crystal  system  theory  remark  log10 of the net rate per site in s⁻¹, ignoring competing reactions (150 °C)  log10 of the net rate per site in s⁻¹, ignoring competing reactions (250 °C)  log10 of the net rate per site in s⁻¹, ignoring competing reactions (350 °C)
a-SiO₂ (4.1 OH/nm²)  reaction O-H* + HfI4 → O-HfI3* + HI at a full inhibitor layer of acetic acid (bound by AcOH + OH* → C2H3O2* + H2O; 3.4 per nm²), 1.45 nm² supercell, gas pressure 10 Pa  transition-state theory on optB88-vdW//r²SCAN+rVV10  not checked against measurements; a higher saddle may lie on the way; an unconfirmed saddle; one patch of a glass that a learned potential made; the slab has a lower form; with estimated vibrations  3.5  3.9  3.8